First-principles data

We ran r2SCAN+rVV10 on the reaction Si-O + H2S → Si-SH + H-O of one molecule with one Si-O bond in Si27C18O45H54 model of organosilicate glass (SiCOH) with a methyl-to-silicon ratio of 2:3 (pre-reaction complex at one representative 1.62 Å Si–O bond, attacked Si coordinated by 3 O and 1 C, leaving O by 2 Si, Si–O–Si angle 150°) (remark: the glass is a bond-switching model) and found that its net Bader charge of the silicon atom under attack is 3.15 e, its Bader charge q(O) of the leaving atom is -1.64 e, its atoms-in-molecules (AIM) net charge of the molecule's sulfur is 0.03 e and its AIM charge on the hydrogen atom being transferred is -0.04 e.
When the reaction Si-N + H2O → Si-OH + H-N of one molecule with one Si-N bond in amorphous SiBCN with 8% H (modelled as Si28B24N54C8H10) (at one 1.86 Å bond picked for a low transition state, with the attacked Si bonded to 3 N and 1 C, and the leaving N to 3 Si at angles of 107° and 119° to the bond, in the product) is calculated with r2SCAN+rVV10 (remark: the glass is a bond-switching model), the net Bader charge of the silicon atom under attack is 3.02 e, the Bader charge q(N) of the leaving atom is -1.93 e, the atoms-in-molecules (AIM) net charge of the molecule's oxygen is -1.50 e and the AIM charge on the hydrogen atom being transferred is 0.43 e.
When the reaction Si-O + HBr → Si-Br + H-O of one molecule with one Si-O bond in OSG network (SiCOH) of composition Si22C22O33H66 with as many CH3 groups as silicon atoms (at one 1.63 Å bond picked as typical, with the attacked Si bonded to 3 O and 1 C, and the leaving O to 2 Si at an angle of 130° to the bond, before the molecule comes) is calculated with r2SCAN+rVV10 (remark: the glass is a bond-switching model), the net Bader charge of the silicon atom under attack is 3.15 e and the Bader charge q(O) of the leaving atom is -1.64 e.
When the reaction Si-O + HF → Si-F + H-O of one molecule with one Si-O bond in amorphous-phase Zn2SiO4 (at one 1.63 Å bond picked as typical, with the attacked Si bonded to 4 O, and the leaving O to 1 Si and 2 Zn at angles of 122° and 129° to the bond, at the transition state) is calculated with r2SCAN+rVV10 (remark: a learned potential made the glass; other bonds change too; a higher saddle may lie on the way), the net Bader charge of the silicon atom under attack is 3.23 e, the Bader charge q(O) of the leaving atom is -1.35 e, the atoms-in-molecules (AIM) net charge of the molecule's fluorine is -0.87 e and the AIM charge on the hydrogen atom being transferred is 0.61 e.
We ran r2SCAN+rVV10 on the reaction Si-N + HBr → Si-Br + H-N of one molecule with one Si-N bond in amorphous Si2N2O (at one 1.87 Å bond picked for a low product, with the attacked Si bonded to 1 O and 3 N, and the leaving N to 3 Si at angles of 89° and 153° to the bond, in the product) (remark: a learned potential made the glass) and found that its net Bader charge of the silicon atom under attack is 3.03 e, its Bader charge q(N) of the leaving atom is -2.01 e, its atoms-in-molecules (AIM) net charge of the molecule's bromine is -0.69 e and its AIM charge on the hydrogen atom being transferred is 0.46 e.
We ran r2SCAN+rVV10 on the reaction Si-O + HF → Si-F + H-O of one molecule with one Si-O bond in amorphous MgSiO3 (at one 1.64 Å bond picked for a low transition state, with the attacked Si bonded to 4 O, and the leaving O to 1 Si and 2 Mg at angles of 125° and 141° to the bond, in the product) (remark: a learned potential made the glass; other bonds change too; the molecule splits at another bond first) and found that its net Bader charge of the silicon atom under attack is 3.23 e, its Bader charge q(O) of the leaving atom is -1.45 e, its atoms-in-molecules (AIM) net charge of the molecule's fluorine is -0.88 e and its AIM charge on the hydrogen atom being transferred is 0.61 e.
When the reaction Si-C + NH3 → Si-NH2 + H-C of one molecule with one Si-C bond in hydrogenated amorphous silicon carbonitride (SiCN:H) with 39% H (modelled as Si36N22C28H54) (at one 1.92 Å bond picked for a low transition state, with the attacked Si bonded to 2 N and 2 C, and the leaving C to 1 H and 3 Si at angles of 93°, 102° and 146° to the bond, with the molecule beside it, before it reacts) is calculated with r2SCAN+rVV10 (remark: the glass is a bond-switching model), the net Bader charge of the silicon atom under attack is 2.87 e, the Bader charge q(C) of the leaving atom is -2.10 e, the atoms-in-molecules (AIM) net charge of the molecule's nitrogen is -1.19 e and the AIM charge on the hydrogen atom being transferred is 0.40 e.
We ran r2SCAN+rVV10 on the reaction Si-CH3 + NH3 → Si-NH2 + CH4 of one molecule with one Si-CH3 bond in hydrogenated amorphous SiC with 42 atomic percent hydrogen (simulated as Si40C44H60) (at one 1.86 Å bond picked for a low product, with the attacked Si bonded to 4 C, and the leaving C to 3 H and 1 Si at angles of 107°, 113° and 114° to the bond, in the product) (remark: the glass is a bond-switching model) and found that its net Bader charge of the silicon atom under attack is 2.86 e and its atoms-in-molecules (AIM) net charge of the molecule's nitrogen is -1.65 e.
When the reaction Si-O + H2 → Si-H + H-O of one molecule with one Si-O bond in amorphous HfSiO4 (at one 1.6 Å bond picked for a low product, with the attacked Si bonded to 4 O, and the leaving O to 2 Si at an angle of 130° to the bond, at the transition state) is calculated with r2SCAN+rVV10 (remark: a learned potential made the glass; the attacked bond doesn't fully break), the net Bader charge of the silicon atom under attack is 3.21 e, the Bader charge q(O) of the leaving atom is -1.54 e, the QTAIM charge of the molecule's attacking H atom is -0.49 e and the AIM charge on the hydrogen atom being transferred is 0.42 e.
We ran r2SCAN+rVV10 on the reaction Si-C + HCl → Si-Cl + H-C of one molecule with one Si-C bond in amorphous organosilica (SiCOH) with a quarter of its siloxane linkages replaced by Si-CH2-Si (represented by Si32C16O48H32) (unreacted host alone, ahead of attack on Si (linked to 2 O, 2 C) with C leaving (linked to 2 H, 2 Si, at 107°/110°/115° to the bond), for one representative linkage of 1.86 Å) (remark: the glass is a bond-switching model) and found that its net Bader charge of the silicon atom under attack is 3.04 e and its Bader charge q(C) of the leaving atom is -1.40 e.
When the reaction Si-F + H2 → Si-H + HF of one molecule with one Si-F bond in fluorosilicate glass (SiOF) with 7 atomic percent fluorine (model composition Si36F8O68) (at one 1.58 Å bond picked as typical, with the attacked Si bonded to F at 1.58, O at 1.60, O at 1.61 and O at 1.61 Å, and the leaving F to 1 Si, before the molecule comes) is calculated with r2SCAN+rVV10 (remark: the glass is a bond-switching model), the net Bader charge of the silicon atom under attack is 3.28 e and the Bader charge q(F) of the leaving atom is -0.85 e.
We ran r2SCAN+rVV10 on the reaction Si-CH3 + H2 → Si-H + CH4 of one molecule with one Si-CH3 bond in OSG (SiCOH) with one methyl group per three Si atoms (modeled as Si30C10O55H30) (prior to cleavage of a single 1.83 Å Si–C bond chosen for a low-lying transition state, molecule next to it, target Si bearing 3 O and 1 C, departing C bearing 3 H and 1 Si at 107°, 112° and 113° to that bond) (remark: the glass is a bond-switching model) and found that its net Bader charge of the silicon atom under attack is 3.16 e, its Bader charge q(C) of the leaving atom is -0.76 e, its QTAIM charge of the molecule's attacking H atom is 0.00 e and its AIM charge on the hydrogen atom being transferred is 0.00 e.
We ran r2SCAN+rVV10 on the reaction Si-N + HF → Si-F + H-N of one molecule with one Si-N bond in amorphous SiOCN with 11 at.% H (Si40O40N18C10H14 model) (at one 1.73 Å bond picked for a low transition state, with the attacked Si bonded to 2 O, 1 N and 1 C, and the leaving N to 3 Si at angles of 107° and 135° to the bond, before the molecule comes) (remark: the glass is a bond-switching model) and found that its net Bader charge of the silicon atom under attack is 3.07 e and its Bader charge q(N) of the leaving atom is -2.31 e.
When the reaction Si-N + H2S → Si-SH + H-N of one molecule with one Si-N bond in amorphous silicon nitride with 20 at.% incorporated H (SiN:H, simulated as Si44N62H26) (at one 1.79 Å bond picked for a low transition state, for a low product and as typical, with the attacked Si bonded to 1 H and 3 N, and the leaving N to 1 H and 2 Si at angles of 109° and 136° to the bond, with the molecule beside it, before it reacts) is calculated with r2SCAN+rVV10 (remark: the glass is a bond-switching model), the net Bader charge of the silicon atom under attack is 2.99 e, the Bader charge q(N) of the leaving atom is -1.97 e, the atoms-in-molecules (AIM) net charge of the molecule's sulfur is -0.11 e and the AIM charge on the hydrogen atom being transferred is 0.03 e.
When the reaction Si-Si + H2O → Si-OH + H-Si of one molecule with one Si-Si bond in SiOₓ glass (x = 1.75, simulated as Si40O70) (at one 2.32 Å bond picked for a low transition state and as typical, with the attacked Si bonded to 3 O and 1 Si, and the leaving Si to 3 O and 1 Si at angles of 103°, 111° and 119° to the bond, before the molecule comes) is calculated with r2SCAN+rVV10 (remark: the glass is a bond-switching model), the net Bader charge of the silicon atom under attack is 2.58 e and the Bader charge q(Si) of the leaving atom is 2.35 e.
When the reaction Si-O + H2 → Si-H + H-O of one molecule with one Si-O bond in amorphous SiO2 (at one 1.62 Å bond picked as typical, with the attacked Si bonded to 4 O, and the leaving O to 2 Si at an angle of 139° to the bond, at the transition state) is calculated with r2SCAN+rVV10 (remark: a learned potential made the glass; the highest of 2 saddles), the net Bader charge of the silicon atom under attack is 3.20 e, the Bader charge q(O) of the leaving atom is -1.56 e, the QTAIM charge of the molecule's attacking H atom is -0.63 e and the AIM charge on the hydrogen atom being transferred is 0.61 e.
When the reaction Si-OH + HCl → Si-Cl + H2O of one molecule with one Si-OH bond in SiO2 glass with six Si atoms per OH group (represented by Si36O75H6) (at one 1.61 Å bond picked for a low transition state, with the attacked Si bonded to 4 O, and the leaving O to 1 H and 1 Si at an angle of 125° to the bond, at the transition state) is calculated with r2SCAN+rVV10 (remark: the glass is a bond-switching model; the highest of 2 saddles), the net Bader charge of the silicon atom under attack is 3.24 e, the Bader charge q(O) of the leaving atom is -1.45 e, the atoms-in-molecules (AIM) net charge of the molecule's chlorine is -0.73 e and the AIM charge on the hydrogen atom being transferred is 0.69 e.
We ran r2SCAN+rVV10 on the reaction Si-N + NH3 → Si-NH2 + H-N of one molecule with one Si-N bond in amorphous-phase Hf2Si2O5N2 (at one 1.78 Å bond picked for a low transition state and for a low product, with the attacked Si bonded to 3 O and 1 N, and the leaving N to 3 Si at angles of 116° and 120° to the bond, in the product) (remark: a learned potential made the glass; other bonds change too) and found that its net Bader charge of the silicon atom under attack is 3.22 e, its Bader charge q(N) of the leaving atom is -2.01 e, its atoms-in-molecules (AIM) net charge of the molecule's nitrogen is -1.69 e and its AIM charge on the hydrogen atom being transferred is 0.47 e.
We ran r2SCAN+rVV10 on the reaction Si-C + HF → Si-F + H-C of one molecule with one Si-C bond in amorphous silicon oxycarbide with 9% C and no H (modelled as Si42C10O64) (at one 2.05 Å bond picked for a low transition state, with the attacked Si bonded to 2 O and 2 C, and the leaving C to 4 Si at angles of 100°, 101° and 113° to the bond, in the product) (remark: the glass is a bond-switching model) and found that its net Bader charge of the silicon atom under attack is 3.13 e, its Bader charge q(C) of the leaving atom is -2.14 e, its atoms-in-molecules (AIM) net charge of the molecule's fluorine is -0.86 e and its AIM charge on the hydrogen atom being transferred is 0.06 e.
When the reaction Si-Si + H2O → Si-OH + H-Si of one molecule with one Si-Si bond in a-Si:H (10% H, H12Si108 cell) (at one 2.37 Å bond picked as typical, with the attacked Si bonded to 4 Si, and the leaving Si to 4 Si at angles of 90°, 96° and 116° to the bond, at the transition state) is calculated with r2SCAN+rVV10 (remark: a learned potential made the glass; the highest of 2 saddles; a higher saddle may lie on the way), the net Bader charge of the silicon atom under attack is 0.44 e, the Bader charge q(Si) of the leaving atom is -0.27 e, the atoms-in-molecules (AIM) net charge of the molecule's oxygen is -1.39 e and the AIM charge on the hydrogen atom being transferred is 0.59 e.
We ran r2SCAN+rVV10 on the reaction Si-N + HF → Si-F + H-N of one molecule with one Si-N bond in a-SiCN:H with 21 at.% H (modeled as Si46N32C26H28) (at one 1.79 Å bond picked as typical, with the attacked Si bonded to 3 N and 1 C, and the leaving N to 3 Si at angles of 116° and 120° to the bond, with the molecule beside it, before it reacts) (remark: the glass is a bond-switching model) and found that its net Bader charge of the silicon atom under attack is 3.01 e, its Bader charge q(N) of the leaving atom is -2.29 e, its atoms-in-molecules (AIM) net charge of the molecule's fluorine is -0.81 e and its AIM charge on the hydrogen atom being transferred is 0.70 e.
When the reaction Si-H + H2O → Si-OH + H2 of one molecule with one Si-H bond in Si-rich hydrogenated amorphous silicon nitride (a-SiN:H, 13 at.% H, Si52N56H16 supercell) (at one 1.49 Å bond picked as typical, with the attacked Si bonded to 1 H, 1 N and 2 Si, and the leaving H to 1 Si, before the molecule comes) is calculated with r2SCAN+rVV10 (remark: the glass is a bond-switching model), the net Bader charge of the silicon atom under attack is 1.41 e and the Bader charge q(H) of the leaving atom is -0.66 e.
We ran r2SCAN+rVV10 on the reaction Si-O + NH3 → Si-NH2 + H-O of one molecule with one Si-O bond in BPSG (Si28B6P4O75 model, Si:B:P = 14:3:2) (at one 1.66 Å bond picked for a low transition state, with the attacked Si bonded to 4 O, and the leaving O to 1 P and 1 Si at an angle of 123° to the bond, with the molecule beside it, before it reacts) (remark: the glass is a bond-switching model; other bonds change too) and found that its net Bader charge of the silicon atom under attack is 3.24 e, its Bader charge q(O) of the leaving atom is -1.56 e, its atoms-in-molecules (AIM) net charge of the molecule's nitrogen is -1.44 e and its AIM charge on the hydrogen atom being transferred is 0.48 e.
We ran r2SCAN+rVV10 on the reaction Si-O + H2 → Si-H + H-O of one molecule with one Si-O bond in glassy phosphosilicate network of composition Si32P4O74 with 0.125 P atoms per Si (single representative site in the absence of the molecule, bond length 1.62 Å, bond angle 137° at O, nearest neighbors 4 O for the attacked Si and 2 Si for the leaving O) (remark: the glass is a bond-switching model) and found that its net Bader charge of the silicon atom under attack is 3.26 e and its Bader charge q(O) of the leaving atom is -1.63 e.